Computed values

We ran r²SCAN on LaPt2 (space group P6/mmm) and found that its mean interband ε2 from 800 to 2500 nm is 8.0.
We ran r²SCAN on the Mn-Rh-Al compound MnRh5Al4 (space group P4/mmm) and found that its mean interband ε2 from 800 to 2500 nm is 28.
When the Rh-Ag-Zn compound Rh3AgZn4 (space group P4/mmm) is calculated with r²SCAN, the mean interband ε2 from 800 to 2500 nm is 27.
When Ti2RhPtCu2Al2 (space group P-4m2) is calculated with r²SCAN, the mean interband ε2 from 800 to 2500 nm is 20.
When Mg4IrPtSn2 (space group P-6m2) is calculated with r²SCAN, the mean interband ε2 from 800 to 2500 nm is 18.
When the Pd-Ag-Al compound Pd4Ag3Al (space group I4/mmm) is calculated with r²SCAN, the mean interband ε2 from 800 to 2500 nm is 31.
When the Ca-Zn-Sn compound CaZn2Sn2 (space group P4/nmm) is calculated with r²SCAN, the mean interband ε2 from 800 to 2500 nm is 14.
When the Pd-Cu-Ga compound PdCu4Ga (space group P-3m1) is calculated with r²SCAN, the mean interband ε2 from 800 to 2500 nm is 24.